First-principles data

GaIn₇Sb₈ (P-4m2, tetragonal), point defect Ge_Sb (site 4 of 4), 12.5% Ge by r²SCAN → unit-cell parameter a 4.549 Å, length of lattice vector c 25.90 Å, average nearest-neighbor distance at the 4-coordinate dopant site 2.632 Å, relative change in volume per atom -2.740 %
Ge₃PdPtSiV₆ (Pm, monoclinic) by r²SCAN → D(E) averaged from about 0.4 eV below to about 0.4 eV above EF 0.680 states/eV per atom, mixing enthalpy with respect to Pm PtPdV₆Si₄ and Pm PtPdV₆Ge₄ -0.929 meV/atom
CdHgS₂(10-10) (R-3m, rhombohedral), 4.7 Å film by HSE → computed E_gap 0.00 eV
K₂Li₂SnTe₄, (110)-oriented slab, about 9 Å thick (on the ordered crystal's own axes), with S for the outermost Te by N12-SX → CBM depth below vacuum 3.35 eV
GaNb₄Sb₂ (I4/mcm, tetragonal) by r²SCAN → D(E) averaged from about 0.4 eV below to about 0.4 eV above EF 0.433 states/eV per atom
AgCa₂In₅ (I4/mmm, tetragonal), neutral point defect In_Ag, 32-atom cell by GGA-PBEsol → D(E) averaged from about 0.4 eV below to about 0.4 eV above EF 0.455 states/eV per atom
BiCs₂I₆In(10-10) (R-3, rhombohedral), 10.2 Å film by LDA → computed E_gap 1.16 eV
CsFeO₈S₂ (P-3, trigonal), point defect N_O (2-fold site), 12.5% N by revTPSS (remark: not the ground state) → net spin magnetisation per cell 4 μ_B, largest atomic spin magnetic moment 3.333 μ_B
CrPd₆Ru₂ (Immm, orthorhombic) by r²SCAN (remark: doubtful) → D(E) averaged from about 0.4 eV below to about 0.4 eV above EF 0.872 states/eV per atom, electron spin polarization in an energy window around EF -14.56 %, largest atomic spin magnetic moment 2.966 μ_B
CKO₅Pu (P6₃/mmc, hexagonal) by GGA-PBEsol → largest atomic spin magnetic moment 2.366 μ_B
Mo₂Nb₂Si₁₀Ta(001) (Fmmm, orthorhombic), 11.4 Å film by GGA-PBEsol → surface formation energy 2.19 J/m^2
N₄SiSn₂ (Imma, orthorhombic) by HSE → directionally averaged hole effective mass (harmonic mean) 0.906 m₀, mixing enthalpy with respect to Fd-3m Si₃N₄ and Fd-3m Sn₃N₄ 135.4 meV/atom